DFT results

1. LaPdZn2 [Cmcm]: DFT-r2SCAN average volume of lanthanum atoms by Bader partitioning 22.2 Å^3, average volume of palladium atoms by Bader partitioning 21.6 Å^3, average volume of zinc atoms by Bader partitioning 17.9 Å^3
2. CoMg₂Na₃O₆ [C2/m]: r2SCAN+U average volume of sodium atoms by Bader partitioning 7.6 Å^3, average volume of magnesium atoms by Bader partitioning 4.5 Å^3, average volume of cobalt atoms by Bader partitioning 6.7 Å^3, average volume of oxygen atoms by Bader partitioning 14.0 Å^3
3. Ag2Pt3O8 [C2/m]: DFT-r2SCAN average volume of silver atoms by Bader partitioning 18.3 Å^3, average volume of platinum atoms by Bader partitioning 12.8 Å^3, average volume of oxygen atoms by Bader partitioning 11.8 Å^3
4. Fe₂Mn₂Ti₂GeSi [P4̄m2]: DFT-r2SCAN average volume of titanium atoms by Bader partitioning 10.2 Å^3, average volume of manganese atoms by Bader partitioning 12.6 Å^3, average volume of iron atoms by Bader partitioning 13.3 Å^3, average volume of germanium atoms by Bader partitioning 17.6 Å^3, average volume of silicon atoms by Bader partitioning 16.5 Å^3
5. Rh₅Mo₄V [Pmmm]: DFT-r2SCAN average volume of vanadium atoms by Bader partitioning 10.1 Å^3, average volume of molybdenum atoms by Bader partitioning 13.4 Å^3, average volume of rhodium atoms by Bader partitioning 15.8 Å^3
6. ZnBiO₃ [R3]: DFT-r2SCAN average volume of bismuth atoms by Bader partitioning 15.2 Å^3, average volume of zinc atoms by Bader partitioning 9.6 Å^3, average volume of oxygen atoms by Bader partitioning 12.9 Å^3
7. MnHf₂Si₂ [C2/m]: DFT-r2SCAN average volume of hafnium atoms by Bader partitioning 14.9 Å^3, average volume of manganese atoms by Bader partitioning 13.1 Å^3, average volume of silicon atoms by Bader partitioning 18.9 Å^3
8. Ga₂Pt₇Sr₃ [R3̄m]: DFT-r2SCAN average volume of strontium atoms by Bader partitioning 17.3 Å^3, average volume of platinum atoms by Bader partitioning 22.1 Å^3, average volume of gallium atoms by Bader partitioning 12.1 Å^3
9. Ta₂ZrScC₄ [I4/mmm]: DFT-r2SCAN average volume of scandium atoms by Bader partitioning 8.5 Å^3, average volume of zirconium atoms by Bader partitioning 10.6 Å^3, average volume of tantalum atoms by Bader partitioning 11.4 Å^3, average volume of carbon atoms by Bader partitioning 13.0 Å^3
10. Ir₁₉Ca₅P₁₂ [P6̄2m]: DFT-r2SCAN average volume of calcium atoms by Bader partitioning 11.7 Å^3, average volume of iridium atoms by Bader partitioning 17.4 Å^3, average volume of phosphorus atoms by Bader partitioning 12.9 Å^3
11. Al₂GaN₃ [Cm]: DFT-r2SCAN average volume of gallium atoms by Bader partitioning 9.0 Å^3, average volume of aluminum atoms by Bader partitioning 3.8 Å^3, average volume of nitrogen atoms by Bader partitioning 15.9 Å^3
12. HgTl₂GeTe₄ [I4̄2m]: r2SCAN+rVV10 average volume of thallium atoms by Bader partitioning 29.0 Å^3, average volume of mercury atoms by Bader partitioning 26.1 Å^3, average volume of germanium atoms by Bader partitioning 19.4 Å^3, average volume of tellurium atoms by Bader partitioning 37.2 Å^3
13. Ba2Cu2PuS5 [C2/m]: DFT-r2SCAN average volume of barium atoms by Bader partitioning 25.9 Å^3, average volume of copper atoms by Bader partitioning 13.4 Å^3, average volume of plutonium atoms by Bader partitioning 18.7 Å^3, average volume of sulfur atoms by Bader partitioning 27.2 Å^3
14. IrYB [P6̄m2]: DFT-r2SCAN average volume of yttrium atoms by Bader partitioning 14.7 Å^3, average volume of iridium atoms by Bader partitioning 24.7 Å^3, average volume of boron atoms by Bader partitioning 10.4 Å^3
15. Ba₂SeF₂ [I4/mmm]: r2SCAN+rVV10 average volume of barium atoms by Bader partitioning 24.9 Å^3, average volume of selenium atoms by Bader partitioning 40.5 Å^3, average volume of fluorine atoms by Bader partitioning 14.8 Å^3
16. Bi₄Ba₃ [Fdd2]: r2SCAN+rVV10 average volume of barium atoms by Bader partitioning 30.9 Å^3, average volume of bismuth atoms by Bader partitioning 49.5 Å^3